Computed values

| compound | space group | theory | result |
|---|---|---|---|
| NaSrAu2P2 | P-3m1 | DFT-PBEsol | smallest principal value of the phonon-limited resistivity tensor at 300 K 11.84 micro-ohm cm; resistivity anisotropy ρ_max/ρ_min 182.57; phonon-limited electrical resistivity at 77 K from the Ziman formula 2.98 micro-ohm cm; phonon-limited temperature coefficient of resistivity α (300 K) 0.37 % per K; τ_Drude(300 K) 16.9 fs; unscreened plasma energy ħω_p calculated with the PBEsol functional 4.05 eV |
| NaTlCl3 | R3 | r²SCAN+rVV10 | static dielectric constant κ 8.6 |